Calculated properties

When NbSe₂Br₂ [P1̄, triclinic] is calculated with r2SCAN+rVV10, the compression modulus is 27 GPa.